DFT results

the reactant complex of the gas-phase ligand exchange PtH(CH3)2Cp + BH3 → PtH2(CH3)Cp + BH2CH3, singlet | ωB97X-D3(BJ) | separation of the boron and carbon atoms between which the reaction forms a bond: 3.16 angstrom | B-C Mayer bond order (bond formed by the reaction): 0.00